Relaxed structures from a DFT study of W on Si's site at the perfect screw dislocation in Si (Fd-3m)

They can include metastable forms and reference structures, such as a clean host or a free molecule. Learned potentials proposed many of the starting structures, and made any amorphous part.

The defect in the dipole's cell (Si575W, net moment 2 μB), relaxed in r2SCAN:
576
Lattice="20.3435 -18.8596 1.9249 19.8426 18.8596 -1.9245 0 0 15.3992" pbc="T T T"
Si 28.893 9.821 -0.943
Si 13.283 8.965 -0.706
Si 26.663 9.066 -0.731
Si 13.279 6.609 -0.636
Si 15.503 9.769 -0.559
Si 24.41 13.009 -0.568
Si 17.768 5.873 -0.468
Si 24.451 5.918 -0.539
Si 19.986 6.68 -0.457
Si 19.976 9.037 -0.495
Si 22.197 9.842 -0.535
Si 15.5 12.127 -0.525
Si 22.187 12.201 -0.479
Si 17.717 12.931 -0.441
Si 17.797 3.519 -0.33
Si 17.691 15.287 -0.302
Si 19.902 16.103 -0.279
Si 13.571 -0.452 0.046
Si 15.738 0.362 -0.037
Si 39.026 0.386 0.03
Si 19.824 18.455 -0.022
Si 5.582 0.441 0.09
Si 29.099 0.376 0.218
Si 24.672 -3.502 0.371
Si 13.506 -2.809 0.359
Si 32.242 0.549 0.372
Si 5.48 2.786 0.365
Si 26.9 -2.697 0.499
Si 34.549 3.544 0.465
Si 11.319 -3.697 0.649
Si 7.714 3.509 0.609
Si 11.308 -6.015 0.727
Si 32.31 2.863 0.702
Si 7.71 5.884 0.698
Si 29.155 -6.652 0.809
Si 30.02 6.683 0.872
Si 30.023 9.04 0.936
Si 9.926 6.655 1.039
Si 9.927 9.02 0.952
Si 9.055 -6.68 1.053
Si 31.36 -5.845 1.137
Si 31.34 -3.444 1.186
Si 27.78 3.636 1.207
Si 27.78 5.968 1.156
Si 12.159 9.777 1.166
Si 25.549 9.849 1.238
Si 12.204 2.676 1.344
Si 14.412 5.839 1.333
Si 25.545 12.214 1.306
Si 6.756 -2.663 1.387
Si 16.634 6.642 1.431
Si 23.332 6.703 1.396
Si 16.627 8.999 1.382
Si 23.323 9.061 1.371
Si 18.847 9.804 1.429
Si 14.375 12.922 1.383
Si 4.538 -3.487 1.51
Si 33.575 -2.767 1.517
Si 25.59 2.781 1.509
Si 14.427 3.482 1.483
Si 21.111 5.9 1.473
Si 18.835 12.16 1.478
Si 21.053 12.966 1.47
Si 10.281 -0.547 1.607
Si 18.924 2.733 1.625
Si 21.137 3.544 1.599
Si 21.019 15.321 1.618
Si 25.589 0.421 1.778
Si 16.79 -0.431 1.944
Si 23.401 -0.381 1.88
Si 2.176 0.414 1.922
Si 12.404 0.353 1.881
Si 19 0.383 1.885
Si 33.569 -0.43 1.981
Si 6.663 -0.34 2.037
Si 35.762 0.395 1.995
Si 19.145 -16.121 2.207
Si 21.359 -15.307 2.216
Si 21.297 -3.533 2.193
Si 16.838 -2.782 2.178
Si 23.512 -2.722 2.229
Si 21.345 -12.951 2.342
Si 19.102 -6.689 2.335
Si 21.321 -5.886 2.339
Si 14.624 -3.584 2.289
Si 35.674 2.737 2.323
Si 4.354 3.572 2.292
Si 16.899 -12.19 2.395
Si 23.565 -12.148 2.41
Si 16.889 -9.837 2.435
Si 23.569 -9.79 2.437
Si 19.11 -9.043 2.385
Si 14.636 -5.938 2.424
Si 14.676 -12.966 2.5
Si 25.8 -6.626 2.498
Si 28.059 -3.494 2.548
Si 10.152 -2.77 2.517
Si 12.416 -9.081 2.638
Si 25.79 -8.982 2.568
Si 12.419 -6.733 2.639
Si 28.038 -5.861 2.679
Si 8.808 2.866 2.656
Si 31.136 3.593 2.685
Si 28.871 0.555 2.772
Si 31.148 5.932 2.761
Si 8.7 0.561 2.936
Si 28.893 9.837 2.915
Si 7.933 -5.862 3.045
Si 11.058 5.847 3.032
Si 32.502 -6.724 3.067
Si 28.906 2.863 3.078
Si 26.669 6.708 3.136
Si 13.278 8.993 3.139
Si 26.666 9.068 3.138
Si 7.942 -3.494 3.163
Si 30.268 -2.755 3.177
Si 11.059 3.481 3.176
Si 13.284 6.631 3.213
Si 24.447 5.926 3.317
Si 15.503 9.779 3.288
Si 22.195 9.835 3.311
Si 15.493 12.138 3.32
Si 24.406 12.998 3.27
Si 34.704 -3.577 3.436
Si 24.466 3.57 3.43
Si 17.762 5.863 3.376
Si 19.982 6.673 3.388
Si 19.973 9.031 3.351
Si 22.185 12.193 3.368
Si 17.713 12.938 3.411
Si 3.385 -2.719 3.494
Si 15.568 2.696 3.465
Si 22.255 2.765 3.543
Si 17.787 3.508 3.513
Si 36.919 -2.781 3.566
Si 17.684 15.295 3.555
Si 19.895 16.106 3.58
Si 26.817 -0.334 3.68
Si 3.222 -0.38 3.839
Si 20.121 -0.401 3.832
Si 15.612 0.355 3.82
Si 22.317 0.414 3.786
Si 13.384 -0.458 3.927
Si 36.895 -0.43 3.86
Si 5.391 0.433 3.91
Si 39.091 0.388 3.88
Si 19.821 18.453 3.876
Si 32.515 0.378 3.972
Si 22.485 -16.096 4.115
Si 17.961 -3.563 4.118
Si 20.173 -2.752 4.087
Si 30.397 -0.548 4.146
Si 18.045 -15.327 4.174
Si 24.651 -3.483 4.218
Si 13.493 -2.801 4.208
Si 5.464 2.791 4.217
Si 18.017 -12.972 4.298
Si 24.685 -12.934 4.337
Si 20.236 -12.171 4.28
Si 20.229 -9.814 4.313
Si 22.451 -9.013 4.348
Si 15.763 -6.713 4.337
Si 22.448 -6.654 4.289
Si 17.983 -5.917 4.254
Si 26.872 -2.663 4.323
Si 34.526 3.508 4.303
Si 15.767 -9.067 4.377
Si 24.671 -5.847 4.378
Si 13.547 -12.206 4.473
Si 26.909 -12.153 4.502
Si 13.547 -9.859 4.522
Si 26.911 -9.798 4.509
Si 11.259 -3.52 4.463
Si 32.306 2.708 4.461
Si 7.651 3.68 4.496
Si 11.267 -5.894 4.564
Si 7.666 5.998 4.565
Si 29.142 -9.049 4.75
Si 29.15 -6.691 4.669
Si 30.01 6.698 4.736
Si 9.928 9.013 4.806
Si 30.017 9.051 4.794
Si 9.05 -6.66 4.912
Si 9.92 6.657 4.885
Si 31.401 -6.023 4.99
Si 31.412 -3.702 5.045
Si 27.797 5.905 5.027
Si 12.162 9.753 5.044
Si 27.798 3.536 5.098
Si 25.534 9.869 5.086
Si 6.765 -2.695 5.209
Si 12.213 2.647 5.222
Si 14.41 5.829 5.18
Si 23.321 6.706 5.247
Si 16.629 8.99 5.224
Si 23.316 9.063 5.222
Si 25.531 12.224 5.158
Si 14.378 12.901 5.247
Si 4.543 -3.504 5.349
Si 14.436 3.466 5.336
Si 21.103 5.904 5.322
Si 16.636 6.632 5.278
Si 18.85 9.801 5.277
Si 18.84 12.16 5.325
Si 21.06 12.968 5.319
Si 33.591 -2.813 5.379
Si 25.578 2.786 5.362
Si 21.127 3.548 5.446
Si 8.678 0.529 5.459
Si 18.915 2.735 5.472
Si 21.03 15.325 5.466
Si 25.681 0.436 5.603
Si 6.556 -0.373 5.746
Si 16.789 -0.432 5.746
Si 23.46 -0.373 5.725
Si 18.983 0.384 5.709
Si 33.66 -0.464 5.79
Si 2.184 0.411 5.834
Si 35.819 0.363 5.834
Si 12.302 0.323 5.874
Si 21.294 -3.529 6.046
Si 16.832 -2.781 6.019
Si 19.168 -16.121 6.059
Si 21.378 -15.313 6.068
Si 14.62 -3.587 6.135
Si 23.508 -2.716 6.085
Si 21.356 -12.957 6.193
Si 16.89 -12.201 6.247
Si 19.106 -9.045 6.238
Si 19.099 -6.69 6.19
Si 21.319 -5.885 6.191
Si 35.674 2.706 6.154
Si 4.351 3.568 6.151
Si 23.574 -12.156 6.262
Si 16.884 -9.844 6.288
Si 23.567 -9.801 6.287
Si 25.786 -6.66 6.341
Si 14.637 -5.94 6.266
Si 14.668 -12.995 6.356
Si 25.793 -9.021 6.412
Si 12.411 -6.716 6.444
Si 28.003 -3.515 6.365
Si 8.815 2.751 6.364
Si 12.409 -9.07 6.465
Si 28.011 -5.88 6.521
Si 10.162 -2.88 6.511
Si 31.122 3.495 6.483
Si 30.347 -0.59 6.643
Si 31.137 5.865 6.585
Si 10.265 -0.574 6.783
Si 28.888 9.833 6.769
Si 7.917 -5.859 6.905
Si 30.247 -2.902 6.882
Si 11.04 5.838 6.877
Si 32.509 -6.759 6.966
Si 7.913 -3.494 7.042
Si 28.894 2.787 7.032
Si 11.027 3.472 7
Si 26.652 6.735 6.957
Si 13.285 8.952 6.993
Si 26.656 9.082 6.971
Si 13.28 6.599 7.062
Si 15.507 9.752 7.135
Si 24.411 13.004 7.132
Si 17.768 5.873 7.231
Si 24.441 5.928 7.163
Si 19.988 6.678 7.243
Si 19.976 9.035 7.204
Si 22.198 9.84 7.165
Si 15.507 12.105 7.165
Si 22.188 12.199 7.222
Si 34.701 -3.602 7.301
Si 3.405 -2.723 7.339
Si 15.586 2.706 7.325
Si 24.454 3.573 7.283
Si 17.717 12.928 7.261
Si 36.906 -2.788 7.43
Si 22.243 2.767 7.389
Si 17.799 3.519 7.37
Si 17.69 15.286 7.403
Si 19.898 16.101 7.426
Si 26.626 -0.386 7.644
Si 32.35 0.306 7.638
Si 22.291 0.413 7.608
Si 3.348 -0.381 7.71
Si 13.576 -0.449 7.746
Si 20.086 -0.402 7.668
Si 15.744 0.364 7.663
Si 19.798 18.45 7.711
Si 36.835 -0.444 7.753
Si 5.577 0.437 7.798
Si 39.03 0.379 7.757
Si 20.161 -2.752 7.936
Si 28.727 0.559 7.86
Si 22.482 -16.095 7.983
Si 18.039 -15.337 8.016
Si 17.949 -3.562 7.966
Si 18.015 -12.982 8.144
Si 20.232 -12.179 8.125
Si 22.437 -6.667 8.139
Si 17.972 -5.917 8.105
Si 24.636 -3.512 8.067
Si 13.508 -2.807 8.06
Si 5.476 2.781 8.07
Si 34.511 3.471 8.128
Si 24.685 -12.936 8.199
Si 20.225 -9.824 8.161
Si 15.756 -9.075 8.227
Si 22.445 -9.023 8.196
Si 15.751 -6.718 8.189
Si 24.659 -5.87 8.224
Si 26.853 -2.708 8.19
Si 13.526 -12.217 8.316
Si 32.294 2.642 8.262
Si 7.711 3.502 8.312
Si 26.901 -12.139 8.402
Si 13.527 -9.853 8.367
Si 26.903 -9.791 8.387
Si 11.308 -6.011 8.43
Si 11.32 -3.694 8.351
Si 7.706 5.876 8.401
Si 29.136 -6.696 8.512
Si 29.14 -9.055 8.601
Si 30.018 6.673 8.573
Si 30.025 9.034 8.639
Si 9.923 6.642 8.742
Si 9.922 9.004 8.657
Si 9.054 -6.671 8.76
Si 31.362 -5.963 8.839
Si 31.35 -3.609 8.888
Si 27.752 3.692 8.924
Si 27.763 6.01 8.867
Si 12.16 9.741 8.874
Si 25.548 9.849 8.948
Si 12.204 2.677 9.046
Si 14.412 5.841 9.037
Si 25.545 12.214 9.01
Si 6.757 -2.664 9.088
Si 16.636 6.639 9.132
Si 23.331 6.703 9.104
Si 16.628 8.995 9.083
Si 23.321 9.061 9.075
Si 18.848 9.8 9.13
Si 14.381 12.867 9.075
Si 4.539 -3.491 9.211
Si 33.556 -2.841 9.231
Si 25.571 2.792 9.21
Si 14.428 3.483 9.185
Si 21.111 5.9 9.177
Si 18.837 12.156 9.178
Si 21.054 12.964 9.171
Si 10.284 -0.545 9.306
Si 18.925 2.734 9.331
Si 21.139 3.543 9.308
Si 21.021 15.318 9.318
Si 25.491 0.432 9.496
Si 33.388 -0.506 9.595
Si 16.793 -0.429 9.649
Si 23.33 -0.384 9.592
Si 2.158 0.409 9.641
Si 12.407 0.355 9.581
Si 19.004 0.384 9.596
Si 6.667 -0.341 9.739
Si 35.621 0.341 9.687
Si 19.144 -16.127 9.914
Si 21.357 -15.312 9.923
Si 21.283 -3.541 9.895
Si 16.839 -2.782 9.881
Si 23.493 -2.725 9.932
Si 21.341 -12.957 10.045
Si 19.093 -6.7 10.037
Si 21.311 -5.895 10.041
Si 14.625 -3.584 9.99
Si 35.627 2.692 10.008
Si 4.347 3.567 9.996
Si 16.879 -12.219 10.092
Si 23.56 -12.157 10.112
Si 16.877 -9.86 10.135
Si 23.559 -9.801 10.138
Si 19.099 -9.057 10.086
Si 14.636 -5.939 10.125
Si 14.655 -13.023 10.19
Si 25.778 -6.649 10.195
Si 28.005 -3.541 10.224
Si 10.153 -2.767 10.218
Si 12.416 -9.082 10.339
Si 25.778 -9 10.268
Si 12.42 -6.734 10.34
Si 28.758 0.586 10.3
Si 31.155 3.475 10.304
Si 28.011 -5.899 10.374
Si 8.809 2.866 10.358
Si 31.156 5.846 10.425
Si 8.704 0.561 10.637
Si 28.895 9.834 10.615
Si 7.932 -5.858 10.749
Si 11.058 5.845 10.736
Si 32.503 -6.773 10.783
Si 30.229 -2.883 10.79
Si 28.907 2.859 10.758
Si 7.943 -3.491 10.865
Si 11.06 3.48 10.879
Si 13.284 6.63 10.921
Si 26.674 6.708 10.862
Si 13.277 8.991 10.854
Si 26.668 9.068 10.851
Si 24.451 5.924 11.025
Si 15.505 9.772 10.993
Si 22.194 9.834 11.015
Si 15.496 12.127 11.027
Si 24.407 12.997 10.973
Si 34.719 -3.649 11.12
Si 24.478 3.568 11.148
Si 17.762 5.865 11.081
Si 19.982 6.673 11.092
Si 19.973 9.029 11.053
Si 22.186 12.192 11.069
Si 17.713 12.935 11.11
Si 3.387 -2.721 11.194
Si 15.569 2.697 11.167
Si 17.787 3.509 11.217
Si 36.903 -2.793 11.269
Si 26.782 -0.34 11.346
Si 22.264 2.764 11.254
Si 17.683 15.292 11.252
Si 19.894 16.105 11.277
Si 3.228 -0.382 11.541
Si 15.614 0.355 11.523
Si 22.321 0.414 11.524
Si 30.147 -0.682 11.593
Si 13.386 -0.457 11.629
Si 20.124 -0.401 11.552
Si 36.752 -0.445 11.586
Si 5.395 0.435 11.611
Si 38.992 0.373 11.597
Si 19.805 18.455 11.557
Si 32.347 0.322 11.663
Si 22.477 -16.1 11.823
Si 17.961 -3.567 11.821
Si 20.174 -2.753 11.794
Si 18.007 -15.354 11.87
Si 24.651 -3.484 11.913
Si 13.493 -2.8 11.909
Si 5.466 2.793 11.918
Si 17.998 -12.994 11.996
Si 24.68 -12.939 12.04
Si 20.22 -12.185 11.979
Si 20.221 -9.825 12.013
Si 22.444 -9.019 12.048
Si 15.76 -6.723 12.037
Si 22.444 -6.659 11.991
Si 17.979 -5.922 11.956
Si 26.873 -2.662 12.016
Si 34.492 3.479 11.993
Si 15.76 -9.08 12.075
Si 24.668 -5.848 12.078
Si 13.538 -12.236 12.158
Si 26.904 -12.16 12.204
Si 13.541 -9.882 12.217
Si 26.905 -9.807 12.21
Si 11.259 -3.52 12.163
Si 32.268 2.67 12.169
Si 7.653 3.683 12.197
Si 11.267 -5.894 12.263
Si 7.668 6.001 12.266
Si 29.136 -6.706 12.369
Si 30.028 6.659 12.411
Si 29.133 -9.059 12.451
Si 9.928 9.022 12.508
Si 30.023 9.022 12.478
Si 9.051 -6.662 12.613
Si 9.921 6.664 12.587
Si 31.383 -6.044 12.683
Si 31.365 -3.728 12.732
Si 27.823 5.862 12.735
Si 27.851 3.477 12.827
Si 12.156 9.778 12.753
Si 25.536 9.869 12.793
Si 6.766 -2.694 12.909
Si 12.214 2.647 12.923
Si 14.41 5.829 12.885
Si 16.628 8.994 12.932
Si 23.317 9.062 12.924
Si 25.532 12.224 12.862
Si 14.375 12.907 12.947
Si 4.545 -3.505 13.049
Si 33.574 -2.919 13.028
Si 14.435 3.467 13.038
Si 21.105 5.903 13.025
Si 16.634 6.636 12.982
Si 23.324 6.704 12.952
Si 18.85 9.802 12.978
Si 18.84 12.16 13.024
Si 21.06 12.969 13.018
Si 25.614 2.77 13.07
Si 8.683 0.53 13.158
Si 18.918 2.735 13.175
Si 21.131 3.548 13.152
Si 21.031 15.326 13.162
Si 25.771 0.426 13.343
Si 6.563 -0.372 13.443
Si 23.522 -0.373 13.448
Si 18.983 0.383 13.421
Si 33.441 -0.612 13.497
Si 16.79 -0.434 13.451
Si 2.174 0.413 13.522
Si 12.301 0.323 13.574
Si 35.62 0.342 13.591
Si 21.307 -3.528 13.75
Si 16.832 -2.783 13.721
Si 19.133 -16.133 13.761
Si 21.354 -15.322 13.769
Si 14.62 -3.59 13.834
Si 23.528 -2.716 13.793
Si 4.351 3.574 13.847
Si 21.346 -12.963 13.892
Si 16.875 -12.216 13.944
Si 19.1 -9.051 13.938
Si 19.1 -6.693 13.89
Si 21.321 -5.886 13.893
Si 35.614 2.702 13.871
Si 23.568 -12.156 13.961
Si 16.878 -9.855 13.987
Si 23.57 -9.796 13.986
Si 25.805 -6.639 14.039
Si 14.636 -5.943 13.964
W 30.938 -0.365 13.956
Si 14.65 -13.017 14.05
Si 25.799 -9.007 14.11
Si 12.411 -6.724 14.14
Si 28.054 -3.46 14.053
Si 8.818 2.753 14.063
Si 12.41 -9.08 14.158
Si 28.032 -5.838 14.217
Si 10.162 -2.88 14.21
Si 31.148 3.508 14.213
Si 31.148 5.875 14.284
Si 30.28 -2.677 14.511
Si 10.265 -0.575 14.483
Si 7.917 -5.859 14.603
Si 11.042 5.843 14.577
Si 32.494 -6.725 14.678
Si 7.913 -3.494 14.741
Si 11.029 3.476 14.7
Si 26.668 6.714 14.653
Si 28.979 2.669 14.752
Si 34.696 -3.596 14.996
Si 3.406 -2.72 15.035
Si 15.585 2.703 15.023
Si 24.472 3.561 14.982
Si 36.904 -2.787 15.122
Si 22.257 2.762 15.089
Si 22.322 0.409 15.313
Si 3.355 -0.377 15.394
Si 20.107 -0.402 15.37
Si 26.85 -0.368 15.372
Si 36.828 -0.438 15.425
Si 20.169 -2.751 15.636
Si 22.479 -16.093 15.677
Si 18.002 -15.356 15.719
Si 17.954 -3.56 15.665
Si 17.999 -12.993 15.844
Si 20.222 -12.186 15.823
Si 22.449 -6.662 15.839
Si 17.975 -5.915 15.804
Si 24.689 -12.929 15.897
Si 20.224 -9.826 15.859
Si 15.759 -9.07 15.925
Si 22.447 -9.02 15.895
Si 15.754 -6.715 15.887
Si 24.674 -5.86 15.924
Si 13.533 -12.21 16.014
Si 26.905 -12.125 16.1
Si 13.53 -9.848 16.064
Si 26.914 -9.771 16.085
Si 29.151 -9.021 16.3
